DFT results

interstitial H near the interface of amorphous ZrO2 on amorphous Al2O3, 4.2 Å into the amorphous ZrO2 from interface 2, bonded to 1 O at charge +1, bonded to 2 Zr at charge -2 by TASK (remark: one site in one model; the same calculation in HSE06 missed its lab check) => thermodynamic transition level ε(+1/-1) relative to the valence band maximum of amorphous ZrO2 3.11 eV